Calculated properties

At the BEEF-vdW on rescaled rev-vdW-DF2 geometries level, substitutional Pd on one Si site 2.7 Å below the Si-terminated IrSi(011) surface (cell edges b₀ < a₀ < c₀) (remark: the same calculation in rev-vdW-DF2 missed its lab check on pure metals; reference state: a whole plane shifted sideways, so it may depend on the slab's size) shows an E_segr from a like site at 4.5 Å depth to this site (negative if exothermic) of -0.05 eV.

At the RPBE on r²SCAN geometries level, Nb substituting for Al at the (111) superlattice intrinsic stacking fault (SISF) in cubic scandium trialuminide [Pm3̄m] (one half-crystal displaced by 1/3[1̄1̄2] relative to the other) (remark: not checked against measurements) shows a segregation energy E_seg on the site near the fault with the lowest r2SCAN energy, which this method does not place lowest, negative when bound of -0.146 eV.